Simulation summary

We ran vdW-DF-cx on Sn2Ge4Te3S3 [Pm] (remark: doubtful: it includes the strain energy of another functional's geometry) and found that its ΔE_mix vs. P21/m SnGe2Te3 and P21/m SnGe2S3 is 14.95 meV/atom.